First-principles data

Task: estimate the r2SCAN+SOC result for the (11-20) surface plane of HfZrN (P3m1, no. 156) (film 4.8 angstroms in thickness) (remark: doubtful: it includes the strain energy of another functional's geometry).
Answer: surface energy 2.2 J/m²

Task: estimate the optB88-vdW result for the (1 0 0) surface plane of La2Ir2Cu (Immm, no. 71) (film 8.6 angstroms in thickness) (remark: doubtful).
Answer: electronic density of states near the Fermi level (within about 0.2 eV) 0.716 states/eV per atom

Task: estimate the rSCAN result for a H-for-O substitution (H_O) (site 1 of 4) in HfW2TiO8 (Cmm2, no. 35) (x_H = 12.5%).
Answer: electronic density of states near the Fermi level (within about 0.4 eV) 0.370 states/eV per atom

Task: estimate the HISS result for SrScSb (I4/mmm, no. 139).
Answer: electronic density of states near the Fermi level (within about 0.4 eV) 0.705 states/eV per atom

Task: estimate the hybrid DFT (HSE06) result for Cu substituting for Zr in c-Zr3N4 (I-43d) (8.33% Cu).
Answer: calculated maximum gap around the Fermi energy 0.579 eV and calculated gap between the highest occupied and lowest unoccupied levels 0.000 eV
Experiment gives undoped Zr3N4 (cubic Th3P4 type, I-43d) a band gap of 1.6 eV (direct; spectroscopy combined with theory, soft X-ray spectroscopy).

Task: estimate the r2SCAN+D3(BJ) result for neutral Cd on the Sb site (Cd_Sb) in NaCdSb (P4/nmm, no. 129) (24-atom supercell, referenced to the pure elements) (remark: doubtful: it includes the strain energy of another functional's geometry).
Answer: defect formation energy 1.7 eV

Task: estimate the DFT (r2SCAN) result for a neutral vacant C site (Va_C) in Hf4AuC2S (P-6m2, no. 187) (32-atom supercell, referenced to the pure elements) (remark: doubtful: it includes the strain energy of another functional's geometry).
Answer: defect formation energy 3.2 eV

Task: estimate the DFT (LDA) result for the (1 0 0) surface plane of Rh2AgGa2 (P4/mbm, no. 127) (film 14.2 angstroms in thickness).
Answer: electronic density of states near the Fermi level (within about 0.2 eV) 0.428 states/eV per atom